First-principles data

Crystal & Symmetry & Case & Theory & Remark & Result & lab value \\
\hline
TaC (tantalum monocarbide) & - & (11$\bar{2}$0) slab, about 11 Å thick, with Ge for the outermost C & r²SCAN+SOC & - & density of electronic states g(E) within roughly 0.2 eV on either side of the Fermi level 0.674 states/eV per atom & - \\
InGaB$_6$Sb$_8$ & Amm2 & - & PET-OMat-S (machine-learned potential) & - & incompressibility 75 GPa & - \\
Re$_3$Ni & - & (0001) slab, about 9 Å thick, with Co for the outermost Ni & PW91 & - & density of electronic states g(E) within roughly 0.2 eV on either side of the Fermi level 0.987 states/eV per atom; spin polarization near the Fermi level -27.13 %; largest atomic spin magnetic moment 0.629 μB & - \\
CdZnSnGeO$_6$ & R3 & - & PBE & - & C$_{44}$ 22.21 GPa; highest zone-center phonon frequency of the computed cell 622.0 cm-1; polycrystalline Poisson's ratio ν (Hill average) 0.295; longitudinal sound velocity v$_l$ (polycrystalline) 4.783 km s⁻¹; isotropic aggregate V$_S$ 2.578 km s⁻¹; θ$_D$^el 367.4 K & - \\
Nb2Cr2CN & P4mm & Fe substituting for Cr (next to 1 C), 1 in 8 & PBEsol & - & density of electronic states g(E) within roughly 0.4 eV on either side of the Fermi level 0.506 states/eV per atom; spin polarization near the Fermi level 5.07 %; total spin moment m$_s$ of the cell 1.427 μB; largest atomic spin magnetic moment 1.172 μB & - \\
Cd$_4$SeTe$_3$(010) surface & Cm & 4.6 Å film & HSE06@PBE & - & theoretical bandgap energy 2.8 eV & - \\
PdTeSe & P3m1 & - & r2SCAN & - & unit cell dimension a 3.923 Å; unit cell dimension c 5.075 Å; mass per unit volume 7.685 g/cc; mean NN distance 2.617 Å; shortest interatomic contact 2.594 Å & - \\
TiCr$_2$Mo$_3$N$_6$ & P$\bar{3}$1m & - & PBE & - & magnetic moment per atom 0.2 Bohr magnetons per atom & - \\
Hf2GeSiO8 & C2/m & - & PBE & - & m$_e$* 0.38 mₑ & - \\
full-Heusler FeCo$_2$Ge & - & - & PBEsol & doubtful & density of electronic states g(E) within roughly 0.2 eV on either side of the Fermi level 0.893 states/eV per atom; spin polarization near the Fermi level -56.55 % & - \\
AgCuAl3 & P3m1 & - & LDA & - & density of electronic states g(E) within roughly 0.2 eV on either side of the Fermi level 0.306 states/eV per atom & - \\
wurtzite indium(III) arsenide(11$\bar{2}$0) surface & P6$_3$mc & 6.5 Å film & PBE+D3(BJ) & - & EA 4.0 eV & InAs (zincblende, F-43m): electron affinity = 4.9 eV (298 K) \\